According to LAK, a neutral tellurium vacancy defect (Vac_Te) in MgTe (Imm2) (in-plane strain: +0.5% biaxial, plane: (110), cell size: 32 atoms, μ_Mg at the Mg-rich limit) (remark: doubtful: it includes the strain energy of another functional's geometry) has a defect formation energy of 1.84 eV. At the HSE06 level, YScPd2Ga2(11-20) (P-3m1) (6.6 Å thick film) (remark: doubtful: it includes the strain energy of another functional's geometry) shows a specific surface energy of 1.58 J/m2. According to PBEsol+DMFT, infinite-layer CaCuO2 has a maximum long-time d-shell magnetic moment in the paramagnetic phase of 0.216 μB and an instantaneous d-shell moment (maximum over sites) of 0.787 μB. According to r2SCAN, MgY3Pd2CuAl2(010) (Amm2) (6.2 Å thick film) has an average nearest-neighbour interatomic distance of 2.733 Å, a film thickness t from the outermost nuclear positions of 4.818 Å and a minimum interatomic distance of 2.600 Å. At the r2SCAN level, RuRh2Ga3 (P-3m1) shows a cell volume per atom of 13.5 Å^3/atom. According to PBEsol+DMFT, NbVI6 (P-31m) has a maximum long-time d-shell magnetic moment in the paramagnetic phase of 2.855 μB and an instantaneous d-shell moment (maximum over sites) of 3.051 μB. At the revTPSS level, molybdenum at the titanium position (Mo_Ti) (next to 3 Ni and 11 Ti) in Ti13Ni2 (P-1) (7.69% Mo-doped) shows a near-Fermi-level density of states (DOS, window half-width ≈ 0.4 eV) of 1.282 states/eV per atom. At the HSE06 level, zinc at the gold position (Zn_Au) (4-fold site) in FrAuCl3 (I4/mmm) (1 of 8 replaced) shows a calculated maximum gap around the Fermi energy of 1.735 eV, a calculated gap between the highest occupied and lowest unoccupied levels of 0.000 eV and a largest on-site spin moment of 0.197 μB. At the PBEsol+DMFT level, nickel at the iron position (Ni_Fe) (4-fold site) in Fe3B2 (P4/mbm) (1 of 24 replaced) shows a maximum long-time d-shell magnetic moment in the paramagnetic phase of 1.450 μB and an instantaneous d-shell moment (maximum over sites) of 2.176 μB. According to r2SCAN+rVV10, hafnium at the titanium position (Hf_Ti) in TiMnGa4 (P4/mmm) (1 of 4 replaced) has a near-Fermi-level density of states (DOS, window half-width ≈ 0.4 eV) of 0.263 states/eV per atom. According to PBEsol+DMFT, Cr substituting for In in Ni3In (P63/mmc) (1 in 6) has a maximum long-time d-shell magnetic moment in the paramagnetic phase of 2.993 μB and an instantaneous d-shell moment (maximum over sites) of 3.436 μB. According to MACE-MPA-0 (machine-learned potential), NiAl12 (Im-3) has a bulk modulus B of 79 GPa. At the r2SCAN level, a neutral calcium antisite on the aluminum site (Ca_Al) (next to 5 Al, 2 Ca and 5 Ni) in CaNi5Al7 (Imm2) (supercell of 26 atoms) shows a mean outward displacement of first-shell atoms from the defect site of 0.103 Å and a largest displacement magnitude among host-lattice atoms of 0.179 Å. At the r2SCAN level, Sr4In2Au6Sn3Ge5 (Fmm2) (remark: doubtful: the k-mesh, or the interpolation on it, may be too coarse) shows a lattice parameter along the a axis of 8.910 Å, a lattice parameter b of 9.041 Å and a c-axis length of 23.30 Å. At the HSE06 level, the (110) surface of MnFeAl2 (Fm-3m) (6.1 Å film) shows a magnetization M of 1.48 μB/atom. According to HSE06, Zn2SeTe (I-42d) has a formation energy from the elements of -0.73 eV per atom.